Calculated properties

Crystal  Space group  System  Functional  Remark  Result
pristine Mo(110)  -  C atom (in C6H18N3Ti; bonded to 3 H and N; C-N 1.46 Å; one of 5 alike) of the adsorbed product of the step Ti(NMe2)4 → Ti(NMe2)3* + NMe2*, adsorbate coverage of 0.89 per nm²  PBEsol ΔSCF on r2SCAN+rVV10 geometries  its lab check passed, but had no case like this; the product may have lower forms  Fermi-referenced C 1s XPS binding energy calibrated to a single measured peak 285.55 eV
elementary step Al(CH3)2* + TiI4* → Al(CH3)2I* + TiI3* on Al-terminated Al3Ti(110)  -  -  RPBE//rev-vdW-DF2  this method puts whole depositions too far uphill; an adsorbate has partly split  ΔE_rxn (species adsorbed separately) -0.03 eV
clean Si-Co-Si trilayer-terminated CoSi2(111)  -  surface Si atom (bonded to H, 3 Co and Si; level with the adsorbate-free surface's top heavy atom) beside reacted H2 (split into 2 × H (on Co and Si)), adsorbate coverage of 0.91 per nm²  RPBE ΔSCF on r2SCAN+rVV10 geometries  its lab check passed, but had no case like this; other products may be lower  Fermi-referenced Si 2p3/2 XPS binding energy calibrated to a single measured peak 99.01 eV; XPS chemical shift of Si 2p3/2 from the substrate component -0.49 eV
a-Ga-Zn-O (cation ratio Ga:Zn = 1:5)  -  Zn atom (bonded to 4 O; 3.12 Å from the defect) at interstitial H (charge +1; as a hydroxyl; nearest metals Zn at 2.4 Å, Zn at 2.6 Å, Zn at 2.6 Å, Zn at 3.0 Å and Ga at 3.0 Å)  r²SCAN  not checked against measurements; a learned potential made the glass; without the cell's charged background, about 0.2 eV higher per unit of positive charge; with the core hole its sign may differ  initial-state Zn 1s binding energy relative to the average for zinc in the defect-free film 0.16 eV; initial-state Zn 1s core-level binding energy shift relative to the same atom in the defect-free structure 0.14 eV
α-alumina  R-3c  Rh at an interstitial site, charge -1, atom: Rh with 5 O at 2.00 to 2.56 Å and 4 Al at 2.17 to 2.59 Å, part of the defect  HSE06 ΔSCF on r2SCAN geometries  such values missed their lab check, which had only other elements  ΔE_B(Rh 3d) relative to Rh_Al (q = 0) -5.78 eV
the reaction CH3N(C)CH2* + O* → CH3N(C)CH* + OH* on Ni(111)  -  -  rev-vdW-DF2  this method missed its lab check  barrier height from the separately adsorbed reactants 1.38 eV
amorphous SiO2 with 4.1×10¹⁴ OH/cm²  -  reaction O-H* + MoCp2H2 → O-MoH(C5H5)2* + H2 (MoCp2H2 = bis(cyclopentadienyl)dihydridomolybdenum) at a full inhibitor layer of (dimethylamino)trimethylsilane (bound by SiMe3(NMe2) + H* → SiC3H9* + C2H7N; 2.8 per nm²), less one molecule per cell,, surface cell area 1.45 nm², p = 10 Pa  transition-state theory on r2SCAN+rVV10  not checked against measurements; a spectator ligand has slipped on or left its metal; one patch of a glass that a learned potential made; the slab has a lower form; with estimated vibrations  log10 of net reaction events per site per second at 150 °C, disregarding competing reactions -21.8; log10 of net reaction events per site per second at 250 °C, disregarding competing reactions -17.7; log10 of net reaction events per site per second at 350 °C, disregarding competing reactions -14.9
dissociative electron attachment to gas-phase ZrHF2 yielding H⁻ and ZrF2  -  -  CCSD(T)//ωB97X-D3(BJ)  not checked against measurements; a ground state's spin is unsure  thermodynamic energy threshold E_thr at 0 K 2.53 eV
a-SiC:H with 42 at.% H (modeled as Si40C44H60)  -  reaction Si-C + HF → Si-F + H-C of one molecule with one Si-C bond, search over bonds of this kind, lowest result  rev-vdW-DF2 on r2SCAN+rVV10 geometries  barely checked against measurements; the glass is a bond-switching model; probably about 0.2 eV too low, to judge by coupled cluster on molecules  barrier height ΔE‡ relative to the infinitely separated molecule and glass 0.54 eV
the reaction Ti(N(CH3)2)2(NH2)(Cp)* → Ti(N(CH3)2)2Cp(NH)* + H* on N/Ti-terminated TiN(100)  -  -  r2SCAN+rVV10//rev-vdW-DF2  the same calculation in rev-vdW-DF2 missed its lab check  E_a from the adsorbed reactant 1.18 eV
polar orthorhombic (space group No. 29) HfO2 with Si on 6.25% of cation sites and uncompensated V_O on 1.56% of the O sublattice  -  unstressed, a single quasi-random Hf30Si2O63 supercell, uniform P reversal in which polar and spacer layers trade places  GGA-PBEsol  the same calculation in r2SCAN+rVV10 missed its lab check; another path to the same state is lower; real films switch at far lower fields  forward-switching intrinsic E_c, from the steepest gradient of the energy–polarization path 12.8 MV/cm; intrinsic coercive field from max. dE/dP along the path, backward switching 9.0 MV/cm
a-Ga-Zn-O (cation ratio Ga:Zn = 1:2)  -  H atom (of a hydroxyl; nearest O at 0.973 and 2.34 Å; its O has Zn at 2.06 Å (which has 4 O), Zn at 2.21 Å (4 O), Zn at 2.30 Å (5 O)) at interstitial H (charge +1; as a hydroxyl; nearest metals Zn at 2.5 Å, Zn at 2.5 Å, Zn at 2.7 Å, Zn at 2.9 Å and Zn at 3.2 Å)  LAK on r2SCAN geometries  such values missed their lab check, which had only other elements; a learned potential made the glass; includes a lasting rearrangement of the glass  NQCC C_Q for ²H 0.283 MHz; electric field gradient asymmetry parameter 0.03
ZnCl2(s)  Pna21  etch reaction ZnCl2(s) + 2 CO(g) → ZnCl2(CO)2(g)  RPBE//r2SCAN+rVV10  only r2SCAN+rVV10 has a lab check's verdict  overall reaction energy per atom removed 0.42 eV
wurtzite ZnO  P63mc  P on O's site, neutral, 1 unpaired electron, 1e20 defects/cm³, averaged over directions  r2SCAN + T-matrix and Boltzmann transport  this method missed its lab check; leaves out scattering by the defect's spin or reorientation; the change in the bonds probably reaches beyond the atoms calculated  phonon thermal conductivity at 200 K 40.1 W/m·K; phonon thermal conductivity at 400 K 22.1 W/m·K; phonon thermal conductivity at 600 K 14.9 W/m·K
amorphous La2O3 network  -  one H2O molecule, lowest-energy interstitial site of one cell, centre 2.45 Å from the nearest pristine host atom, shortest contact with the host H···O 1.51 Å  rev-vdW-DF2 on r2SCAN+rVV10 geometries  not checked against measurements; a learned potential made the glass; bonds of the glass change; for the intact gas, which may also react with the glass; the energy may include a settling of the glass  solution energy (relative to the free gas, negative if bound) -0.78 eV
the gas-phase dissociative ionization e⁻ + ZnCl(NC4H8) → Zn(NC4H8) + Cl⁺ + 2 e⁻  -  ligand: pyrrolidino  B2GP-PLYP-D3(BJ)//ωB97X-D3(BJ)  not checked against measurements  thermodynamic energy threshold E_thr at 0 K 17.41 eV